Simulation summary

## Bi$_2$Se$_3$ (bismuth selenide), isolated sheet, bilayer, parallel stacking, Se over Se
PBE+D3(BJ) results
ionization energy: 5.7 eV

## ordered In$_{0.5}$Ga$_{0.5}$O, isolated sheet
r²SCAN+D3(BJ) results
remark: doubtful
ionization energy: 7.7 eV